* ZrNb3C4 (R-3m): r²SCAN zirconium 4d density of states at the Fermi energy per eV per zirconium atom 0.24, niobium 4d density of states at the Fermi energy per eV per niobium atom 0.55, carbon 2p density of states at the Fermi energy per eV per carbon atom 0.17
* ScHfPTe (R3m): r²SCAN scandium 3d density of states at the Fermi energy per eV per scandium atom 0.19, hafnium 5d density of states at the Fermi energy per eV per hafnium atom 0.27, phosphorus 3p density of states at the Fermi energy per eV per phosphorus atom 0.014, tellurium 5s density of states at the Fermi energy per eV per tellurium atom 0.002, tellurium 5p density of states at the Fermi energy per eV per tellurium atom 0.019
* Zn8Mn (I4/mmm): r²SCAN manganese 3d density of states at the Fermi energy per eV per manganese atom 0.65, zinc 3d density of states at the Fermi energy per eV per zinc atom 0.008
* YScAg2 (P4/mmm): r²SCAN yttrium 4d density of states at the Fermi energy per eV per yttrium atom 0.80, scandium 3d density of states at the Fermi energy per eV per scandium atom 0.95, silver 4d density of states at the Fermi energy per eV per silver atom 0.055
* SnAgLa (P63mc): r²SCAN lanthanum 5d density of states at the Fermi energy per eV per lanthanum atom 0.16, lanthanum 4f density of states at the Fermi energy per eV per lanthanum atom 0.011, silver 4d density of states at the Fermi energy per eV per silver atom 0.013, tin 5s density of states at the Fermi energy per eV per tin atom 0.001, tin 5p density of states at the Fermi energy per eV per tin atom 0.043
* La2NiPdCu (P21/m): r²SCAN lanthanum 5d density of states at the Fermi energy per eV per lanthanum atom 0.91, lanthanum 4f density of states at the Fermi energy per eV per lanthanum atom 0.082, nickel 3d density of states at the Fermi energy per eV per nickel atom 0.43, palladium 4d density of states at the Fermi energy per eV per palladium atom 0.14, copper 3d density of states at the Fermi energy per eV per copper atom 0.084
* In3Ti4 (P6/mmm): r²SCAN titanium 3d density of states at the Fermi energy per eV per titanium atom 0.66, indium 5s density of states at the Fermi energy per eV per indium atom 0.014, indium 5p density of states at the Fermi energy per eV per indium atom 0.081
* Y4RhTe2S (P2/m): r2SCAN+rVV10 yttrium 4d density of states at the Fermi energy per eV per yttrium atom 0.82, rhodium 4d density of states at the Fermi energy per eV per rhodium atom 0.22, tellurium 5s density of states at the Fermi energy per eV per tellurium atom 0.010, tellurium 5p density of states at the Fermi energy per eV per tellurium atom 0.11, sulfur 3p density of states at the Fermi energy per eV per sulfur atom 0.063
* Fe9V2La (R-3m): r²SCAN lanthanum 5d density of states at the Fermi energy per eV per lanthanum atom 0.27, lanthanum 4f density of states at the Fermi energy per eV per lanthanum atom 0.034, vanadium 3d density of states at the Fermi energy per eV per vanadium atom 1.06, iron 3d density of states at the Fermi energy per eV per iron atom 0.55
* SnIn2Pd5 (I4/mmm): r²SCAN palladium 4d density of states at the Fermi energy per eV per palladium atom 0.28, indium 5s density of states at the Fermi energy per eV per indium atom 0.071, indium 5p density of states at the Fermi energy per eV per indium atom 0.30, tin 5s density of states at the Fermi energy per eV per tin atom 0.10, tin 5p density of states at the Fermi energy per eV per tin atom 0.49
* Ru2I3Br3 (Pm): r2SCAN+rVV10 ruthenium 4d density of states at the Fermi energy per eV per ruthenium atom 0.37, iodine 5p density of states at the Fermi energy per eV per iodine atom 0.14, bromine 4p density of states at the Fermi energy per eV per bromine atom 0.077
* Ca3Ni2Sn4 (C2/m): r²SCAN calcium 3d density of states at the Fermi energy per eV per calcium atom 0.33, nickel 3d density of states at the Fermi energy per eV per nickel atom 0.63, tin 5s density of states at the Fermi energy per eV per tin atom 0.043, tin 5p density of states at the Fermi energy per eV per tin atom 0.42
* Zn5CoSc6 (Cmmm): r²SCAN scandium 3d density of states at the Fermi energy per eV per scandium atom 0.90, cobalt 3d density of states at the Fermi energy per eV per cobalt atom 0.21, zinc 3d density of states at the Fermi energy per eV per zinc atom 0.017
* CoSi64 (P-43m): r²SCAN cobalt 3d density of states at the Fermi energy per eV per cobalt atom 1.28, silicon 3p density of states at the Fermi energy per eV per silicon atom 0.015
* InNiPt2 (P4/mmm): r²SCAN platinum 5d density of states at the Fermi energy per eV per platinum atom 0.35, nickel 3d density of states at the Fermi energy per eV per nickel atom 0.93, indium 5s density of states at the Fermi energy per eV per indium atom 0.13, indium 5p density of states at the Fermi energy per eV per indium atom 0.14
* TiV5C6 (C2/m): r²SCAN titanium 3d density of states at the Fermi energy per eV per titanium atom 0.40, vanadium 3d density of states at the Fermi energy per eV per vanadium atom 0.95, carbon 2p density of states at the Fermi energy per eV per carbon atom 0.14